Calculated properties

[r2SCAN+D3(BJ)] 2H-WSSe, N_S center, 1 of 8 replaced: lattice constant a = 3.221 Å, lattice parameter c = 12.65 Å, ⟨dNN⟩ (dopant site, 3-fold coordination) = 2.006 Å, ΔV/V (per-atom volumes) = -1.164 %